Calculated properties

SiHF3/NiSi(111) with mixed Ni/Si termination | rev-vdW-DF2 | longest F-Si bond length within the adsorbate: 1.59 Å | Si-H bond length within the adsorbate: 1.47 Å
amorphous In-Zn-O with In:Zn = 1:5, O atom (neighbours In at 2.12 Å (which has 4 O), In at 2.13 Å (6 O), In at 2.15 Å (5 O); 2.91 Å from the defect) at an O vacancy (charge +1; the missing O was bonded to 1 In and 3 Zn; nearest metals Zn at 2.0 Å, In at 2.0 Å, Zn at 2.3 Å, Zn at 2.4 Å and Zn at 3.6 Å) | HSE06 on r2SCAN geometries (remark: not checked against measurements; a learned potential made the glass; this form is never the stable one in HSE06) | isotropic ¹⁷O hyperfine coupling: -42.8 MHz | principal ¹⁷O hyperfine value (smallest in size): -28.8 MHz | principal ¹⁷O hyperfine value (middle in size): -29.3 MHz | principal ¹⁷O hyperfine value (largest in size): -70.2 MHz
SiH2Cl(a) → SiH2(a) + Cl(a) on the Si-terminated (111) face of CoSi2 | rev-vdW-DF2 (remark: not checked against measurements) | reaction energy (each species adsorbed separately): 0.02 eV
yttrium-doped tetragonal Hf0.5Zr0.5O2 (P42/nmc), 6.25% of cation sites, with O vacancies on 1.56% (compensating) plus 1.56% (uncompensated) of O sites, zero pressure, one Hf15Zr15Y2O62 SQS | HSE (remark: not checked against measurements) | shortest edge of the pseudocubic cell: 5.084 Å | middle edge of the pseudocubic cell: 5.085 Å | longest edge of the pseudocubic cell: 5.171 Å
amorphous indium gallium zinc oxide with an atomic ratio of In:Ga:Zn = 3:1:2, Ga atom (bonded to 5 O; to 4 O without the defect; 3.71 Å from the defect) at interstitial H (charge -1; as H on metal; nearest metals In at 1.7 Å, Ga at 1.9 Å, Zn at 2.9 Å, Ga at 3.0 Å and Ga at 3.2 Å) | LAK on r2SCAN geometries (remark: such values missed their lab check; a learned potential made the glass; usually not the lowest form at this charge) | quadrupole coupling C_Q of ⁷¹Ga: -16.7 MHz
Ti2N (P42/mnm), interstitial Co | r²SCAN (remark: not checked against measurements) | solution energy (against bulk Co): 3.02 eV
gaseous RhCp(C2H4)2, name: (cyclopentadienyl)bis(ethylene)rhodium | ωB97M-V//ωB97X-D3(BJ) (remark: not checked against measurements; the ion is at best metastable) | adiabatic electron affinity: -0.10 eV | anion vertical detachment energy: 0.56 eV
Mo native oxide, modeled as a-MoO3 with 4.1 OH/nm², reaction Ru(tmm)(CO)3 → Ru(tmm)(CO)2* + CO (Ru(tmm)(CO)3 = tricarbonyl(trimethylenemethane)ruthenium), surface cell area 1.46 nm² | HSE06-D3(BJ)//r2SCAN+rVV10 (remark: r2SCAN+rVV10 missed its lab check on barriers; a lower path may exist; its electronic state is in doubt; may be too low, as electrons probably enter the slab's coarsely sampled conduction band; one patch of a glass that a learned potential made) | activation barrier (from the adsorbed state): 2.04 eV | transition-state energy (relative to the separated reactants): 1.32 eV
polar orthorhombic (Pca21) ZrO2 with Ca on 3.12% of the cation sites and compensating vacancies on 1.56% of the O sites, (111) layer under equibiaxial strain of +2%, one Zr31CaO63 special quasi-random cell, domain-wall-free polarization reversal through the tetragonal phase | GGA-PBEsol (remark: not checked against measurements) | switching barrier: 18.4 meV per formula unit | energy of the reversed state relative to the start, with the dopants left in place: 6.8 meV per formula unit | spontaneous polarization (half the charge switched along c): 43.5 μC/cm²
monoclinic HfO2 (P21/c), Co on Hf's site, charge +1, spin 1, about C1 symmetry, nucleus: O with 1 Co at 1.83 Å and 2 Hf at 2.11 to 2.16 Å, 1.83 Å from the atom with the most spin | r2SCAN on HSE06 geometries (remark: a lower, rearranged state exists; the ground state is unsure) | quadrupole coupling eQVzz/h of ¹⁷O: -5.89 MHz | net spin on the atom (in its Voronoi cell): 0.099 electrons
Si–N bond cleavage in the silicon oxynitride cluster model Si(OSiH3)2(NH2)-NHSiH3 by HF together with H3O⁺ in aqueous solution, associative mechanism, 3 additional explicit waters, preformed etchant complex at 1 mol/L | ωB97M-V/C-PCM//B3LYP-D4 (remark: this method missed its lab check; the change with temperature is unreliable; probably overstates the barrier, as another protonated group would leave first; another path, with a much lower barrier, may be taken instead; ωB97M-V's Si-N barriers are far below those from measured etch rates) | log10 of the Eyring rate per bond in s⁻¹ (80 °C, 1 mol/L of preassociated etchant): 8.1
BeSe (F-43m), ISF lying in the (111) plane | HSE06 on r2SCAN geometries | fault energy: 36.8 mJ/m²
GeSi3 (P-4m2), rhodium atom occupying a silicon lattice site, chemically ordered alloy, 1c position with a first shell of 4 Si at a mean radius of 2.36 Å | r2SCAN with HSE06 band edges (remark: this method missed its lab check on levels) | zero phonon line (hole capture at charge 0): 0.50 eV
free-standing (110) slab of tetragonal (P42/nmc) ZrO2 with 6 cation layers, 3.6 × 3.6 × 5.2 Å cell setting, -1.5% equibiaxial strain, adsorbate-free | r2SCAN+rVV10 (remark: not checked against measurements; only metastable; rough) | energy of a triplet state above the singlet: 4.4 eV
gaseous Zr(SiH3)(OMe)3⁺, doublet, cation of: trimethoxo(silyl)zirconium | ωB97X-D3(BJ) | Hirshfeld charge on the Zr atom: 0.92 e | Hirshfeld charge on the silyl ligand: 0.38 e | Hirshfeld charge on each methoxo ligand: -0.10 e | Hirshfeld spin population on the Zr atom: 0.31 | Hirshfeld spin population on the silyl ligand: 0.68 | Hirshfeld spin population on each methoxo ligand: 0
amorphous-phase Si2N2O, one H2 molecule, site of lowest insertion energy in one supercell, nearest atom of the unperturbed glass 2.46 Å from its center, tightest contact H–O 2.21 Å | rev-vdW-DF2 on r2SCAN+rVV10 geometries (remark: not checked against measurements; a learned potential made the glass) | solution energy (from the free gas, negative if bound): 0.08 eV
aqueous cleavage of the Si-Si bond of SiF-Si at a corner of a ten-atom cage cut from silicon and capped with H, as on a (111) face (a cluster model of silicon) by HF, 3 extra explicit H2O, [etchant] = 1 M, associative pathway | ωB97M-V/SMD//B3LYP-D4 (remark: this method missed its lab check) | electronic energy of the reactant complex relative to the separated reactants: -20.7 kJ/mol | electronic energy of the first transition state relative to the separated reactants (Si-F forms and 2 H transfers): 1.8 kJ/mol | electronic energy of the first intermediate relative to the separated reactants (adduct): -9.8 kJ/mol | electronic energy of the second intermediate relative to the separated reactants (with the bond broken and a new group on the center): 38.4 kJ/mol | electronic energy of the third transition state relative to the separated reactants (H transfer): 46.3 kJ/mol | electronic energy of the product complex relative to the separated reactants: -96.5 kJ/mol
a-Al2O3 with a surface OH coverage of 7.2 per nm², reaction CHO2* + H* → HCOOH at a full inhibitor layer of HCOOH (bound by HCOOH + OH* → CHO2* + H2O; 4.5 per nm²), surface cell area 1.11 nm² | transition-state theory on ωB97M-V//r2SCAN+rVV10 (remark: r2SCAN+rVV10 missed its lab check on layers' densities and losses; one patch of a glass that a learned potential made; other bonds change too; the slab has a lower form) | Arrhenius activation energy of the forward reaction (250 °C): 1.11 eV | log10 of the rate constant of the forward reaction in s⁻¹ (250 °C): 2.8 | log10 of the reverse rate constant in s⁻¹ (250 °C): 11.5 | Arrhenius activation energy of desorption of the gaseous product (250 °C): 0.42 eV | log10 of the rate constant of desorption of the gaseous product in s⁻¹ (250 °C): 12.5
OH-terminated amorphous SiO2 (4.1 OH nm⁻²), gain peak (mostly the Si-H stretch of SiH3 bonded to O; the 2nd highest in wavenumber of 3 such) in the infrared difference spectrum (after less before, reacting groups only, field normal to the surface, 20 cm-1 line width) of the step O-H* + SiH3(NiPr2) → O-SiH3* + HNiPr2, 1.5 nm² surface cell | r2SCAN+rVV10 (remark: such values missed their lab check in r2SCAN+rVV10; one small patch, and a learned potential made the glass; the product may have lower forms) | harmonic wavenumber: 2240 cm-1
H-terminated Ge(110) (apart from the reaction site), band of the Si-H stretch of SiH3 bonded to Ge (one mode per cell) at the reacting site before the step SiH3* → SiH* + H2(g) (at two bonded surface atoms (Ge-SiH3 and Ge-H)), 1.4 nm² surface cell | rev-vdW-DF2 (remark: not checked against measurements) | infrared intensity (per cell, field normal to the surface): 0.1 km/mol
gaseous SiCl3(NH3)⁺, singlet, cation of: amminetrichlorosilicon | ωB97X-D3(BJ) | Si-Cl distance (center to ligand): 1.985 Å | Si-N distance: 1.878 Å | Cl-Si-Cl angle: 115 degrees | Cl-Si-N angle: 103 degrees
one nickel atom on free-standing monolayer 1H-MoSe2 with a vacancy of one molybdenum and all its six selenium neighbours | RPBE on r2SCAN+rVV10 geometries (remark: the same calculation in r2SCAN+rVV10 missed its lab check; includes a lasting relaxation of the sheet; the empty opening is metastable) | binding energy (at its deepest site, against the free atom, positive if bound): 5.02 eV | energy relative to an adatom on the pristine sheet (at its deepest site): -2.76 eV
antipolar ZrO2 (orthorhombic, Pbca, No. 61) with cation-site occupancies of 6.25% La and 6.25% Ga and a compensating O-site vacancy fraction of 3.12%, zero pressure, one Zr28La2Ga2O62 SQS | LDA (remark: not checked against measurements) | shortest edge of the pseudocubic cell: 5.034 Å | middle edge of the pseudocubic cell: 5.079 Å | longest edge of the pseudocubic cell: 5.173 Å
amorphous In-Ga-Zn oxide (In:Ga:Zn = 2:1:3), O atom (bonded to 1 In, 1 Ga and 2 Zn; to 2 In and 2 Zn without the defect; 2.74 Å from the defect) at an O vacancy holding one H (charge +1; as H on metal; the missing O was bonded to 1 In and 2 Zn; nearest metals Zn at 2.0 Å, Zn at 2.2 Å, In at 2.5 Å, Zn at 3.0 Å and In at 3.1 Å) | r²SCAN (remark: such values missed their lab check; a learned potential made the glass) | quadrupole coupling C_Q of ¹⁷O: -2.36 MHz | field-gradient asymmetry η: 0.36
gas-phase reaction Si2H6 → SiH2(SiH3) + H | a collision-limit estimate on CCSD(T)//PBE0-D3(BJ) (remark: not checked against measurements) | log10 of an upper bound on the high-pressure rate constant in s⁻¹ (200 °C): -23.4 | log10 of an upper bound on the high-pressure rate constant in s⁻¹ (300 °C): -16.3 | log10 of an upper bound on the high-pressure rate constant in s⁻¹ (400 °C): -11.2
reaction SiH3SiH2* → SiH3* + SiH2* on Si/Ti-terminated C54-TiSi2(131) (axes a < b < c) | harmonic transition-state theory on rev-vdW-DF2 (remark: this method missed its lab check on barriers; an adsorbate has partly split) | log10 of the forward rate constant in s⁻¹ (200 °C): 12.1 | log10 of the forward rate constant in s⁻¹ (300 °C): 12.2 | log10 of the forward rate constant in s⁻¹ (400 °C): 12.3
Be + Cl system (two neutral atoms in free space), lowest of the calculated electronic states | scalar-relativistic r2SCAN | highest occupied orbital energy (1.3 Å apart): -4.70 eV | highest occupied orbital energy (1.4 Å apart): -4.83 eV | highest occupied orbital energy (1.5 Å apart): -4.98 eV
vapor-phase elimination of atomic Cl from NFCl2 to give NFCl | PBE0-D3(BJ)//ωB97X-D3(BJ) (remark: not checked against measurements) | bond dissociation energy at 0 K: 1.42 eV
Si(001)-(2×1):H with rebonded SB steps, reaction SnH4(g) + H* → SnH3* + H2(g) (exchange with a surface group; the two bonds swap partners) at a surface Si atom that is rebonded to a step, 4.73 nm² supercell | transition-state theory on r2SCAN+rVV10 (remark: not checked against measurements; a lower path may exist) | log10 of the rate of crossing the barrier in s⁻¹ (from the gas at 1 Torr, per free site, 400 °C): -12.2 | log10 of the rate of crossing the barrier in s⁻¹ (from the gas at 1 Torr, per free site, 600 °C): -8.5 | log10 of the rate of crossing the barrier in s⁻¹ (from the gas at 1 Torr, per free site, 800 °C): -6.2 | log10 of the rate of crossing the barrier in s⁻¹ (from the gas at 1 Torr, per free site, 1000 °C): -4.6 | log10 of the rate constant of crossing the barrier in s⁻¹ (from the adsorbed state, 400 °C): -4.4 | log10 of the rate constant of crossing the barrier in s⁻¹ (from the adsorbed state, 600 °C): -0.5
*BH3 + *I → *BH2 + *HI on Mo(321) | harmonic transition-state theory on rev-vdW-DF2 (remark: this method missed its lab check on barriers) | log10 of the forward rate constant in s⁻¹ (200 °C, per site at unit coverages): -12.9 | log10 of the forward rate constant in s⁻¹ (300 °C, per site at unit coverages): -8.2 | log10 of the forward rate constant in s⁻¹ (400 °C, per site at unit coverages): -4.9 | log10 of the backward rate constant in s⁻¹ (300 °C, per site at unit coverages): 7.1
bare WC(0001), ending in W, reaction SiMe3(NMe2) → SiC4H12N* + CH3* (SiMe3(NMe2) = (dimethylamino)trimethylsilane), 0.88 nm² cell | RPBE//r2SCAN+rVV10 (remark: r2SCAN+rVV10 missed its lab check on barriers; a lower, reacted state exists) | activation barrier (from the adsorbed state): 0.95 eV
ion-pair dissociation of gaseous Si(CF3) into Si⁺ and CF3⁻ by electron impact | B2GP-PLYP-D3(BJ)//ωB97X-D3(BJ) (remark: not checked against measurements) | thermochemical threshold energy at 0 K: 9.10 eV